Mg2ZnCl6 (C2/m), nanosheet, 1 layer by PBE+D3(BJ) => hole mass (harmonic mean over directions) 1.407 m_e
ScAgP2S6 (P-31c), nanosheet, 1 layer by PBE+D3(BJ) => hole mass (harmonic mean over directions) 0.762 m_e
CdMgAlGa3O8 (R3m) by LDA (remark: doubtful) => hole mass (harmonic mean over directions) 1.168 m_e
CdHfCl6 (R3) by PBE+D3(BJ) (remark: doubtful) => hole mass (harmonic mean over directions) 2.068 m_e
HfSiC2 (P3m1) by GLLB-SC => hole mass (harmonic mean over directions) 1.136 m_e
HfSn2Se6 (C2/m), nanosheet, 1 layer by PBE+D3(BJ) => hole mass (harmonic mean over directions) 0.277 m_e
In3Al2GaN6 (P31m) by PBE => hole mass (harmonic mean over directions) 0.352 m_e
Mg3H2Cl4 (I4/mmm) by revPBE+D3(BJ) => hole mass (harmonic mean over directions) 1.210 m_e